First-principles data

formula  space group  system  method  remark  result
BaSr2Ti3O9  P-3m1  +1% equibiaxial strain in (0001), other strain components zero  SevenNet-0 (machine-learned potential)  -  strain energy 3.043 meV per atom; mean in-plane normal stress in the tension-positive convention 3.801 GPa
NiAl5  C2/m  uniaxial [100] strain of -1.5%  EAM (force field)  -  strain energy 1.283 meV per atom; axial stress under uniaxial loading (tensile positive) -1.848 GPa
In8SeSTe6  Cmm2  +3% uniaxial strain along [001]  PBE  -  strain energy 2.324 meV per atom; axial stress under uniaxial loading (tensile positive) 0.754 GPa
Li2BiSbO6  R3  -0.8% biaxial strain in the (0001) plane  PBEsol  -  strain energy 1.548 meV per atom; mean in-plane normal stress in the tension-positive convention -2.255 GPa
FeNiB2  Pmc21  +0.8% uniaxial strain along [010]  PET-OMat-S (machine-learned potential)  -  strain energy 0.515 meV per atom; axial stress under uniaxial loading (tensile positive) 2.620 GPa
Nb2Se3  P2_1/m  uniaxial [100] strain of -2.4%  PET-OMAD-S (machine-learned potential)  -  strain energy 3.308 meV per atom; axial stress under uniaxial loading (tensile positive) -2.204 GPa
Mg14CuMnO16  P4/mmm  -2.4% equibiaxial strain in (001), other strain components zero  MACE-MPA-0 (machine-learned potential)  -  strain energy 12.89 meV per atom; mean in-plane normal stress in the tension-positive convention -9.462 GPa
AgAl3  C2/m  +0.8% biaxial strain in the (001) plane  PBEsol  -  strain energy 0.787 meV per atom; mean in-plane normal stress in the tension-positive convention 1.069 GPa
In5PAs2Sb2  Cm  -3.6% biaxial strain parallel to (010)  PBEsol  doubtful  strain energy 24.06 meV per atom
Co3Pt2Cu3  P-4m2  under uniaxial strain of +2.25% in the [001] direction, other dimensions fixed  PBEsol  doubtful  strain energy 5.034 meV per atom
BiSbS2I2  Pmn2_1  under uniaxial strain of +1.5% in the [100] direction, other dimensions fixed  LDA  -  strain energy 1.373 meV per atom; axial stress under uniaxial loading (tensile positive) 1.021 GPa
CaPb2Zr3O9  Amm2  -2% uniaxial strain along [010]  PBEsol  -  strain energy 3.281 meV per atom; axial stress under uniaxial loading (tensile positive) -3.596 GPa
MgCdSSe  Pmm2  under uniaxial strain of +1% in the [010] direction, other dimensions fixed  PBEsol  -  strain energy 0.521 meV per atom; axial stress under uniaxial loading (tensile positive) 0.820 GPa
GaAl2N3  P-3m1  +2.4% biaxial strain parallel to (0001)  PBE  -  strain energy 19.25 meV per atom; mean in-plane normal stress in the tension-positive convention 13.89 GPa
Nb2SnMoS8  -  2D sheet, +1.6% uniaxial strain along the shortest lattice vector  PET-OMat-S (machine-learned potential)  -  strain energy 1.385 meV per atom; uniaxial stress (tension positive) 0.845 N/m
GaAlO3  Cm  under uniaxial strain of +1.6% in the [001] direction, other dimensions fixed  PET-OMat-S+D3(BJ) (machine-learned potential)  -  strain energy 2.964 meV per atom; axial stress under uniaxial loading (tensile positive) 5.612 GPa
In4GaAlN6  Cm  -3.6% uniaxial strain along [100]  GFN1-xTB (tight binding)  -  strain energy 6.226 meV per atom; axial stress under uniaxial loading (tensile positive) -3.509 GPa
Co2Ni2GeSi3  Pm  +1.6% biaxial strain parallel to (001)  GFN1-xTB (tight binding)  -  strain energy 4.289 meV per atom; mean in-plane normal stress in the tension-positive convention 2.721 GPa
GaSe  -  2D sheet, ε = +1% along the shortest lattice translation, zero transverse strain  PW91  -  strain energy 0.534 meV per atom; uniaxial stress (tension positive) 0.679 N/m
AgCu11Al4  P-4m2  +0.5% biaxial strain in the (001) plane  EAM (force field)  doubtful: it relaxed to a cell whose proportions differ from the given one's by over 8%  strain energy 0.080 meV per atom; mean in-plane normal stress in the tension-positive convention 0.183 GPa
In3GaSe2S2  R3m  +3% biaxial strain in the (0001) plane, other dimensions held  PBE+D3(BJ)  -  strain energy 12.78 meV per atom; mean in-plane normal stress in the tension-positive convention 2.489 GPa
HgZn5Te6  Cm  -3% biaxial strain parallel to (100)  PET-MAD-S 1.6+D3(BJ) (machine-learned potential)  -  strain energy 16.65 meV per atom; mean in-plane normal stress in the tension-positive convention -3.138 GPa
Li2AgHF2  P-3m1  -3% biaxial strain parallel to (0001)  WC  -  strain energy 7.439 meV per atom; mean in-plane normal stress in the tension-positive convention -4.180 GPa
BiSb3Se3Te3  R3m  uniaxial [100] strain of -0.8%  PET-MAD-S 1.6+D3(BJ) (machine-learned potential)  -  strain energy 0.312 meV per atom; axial stress under uniaxial loading (tensile positive) -0.412 GPa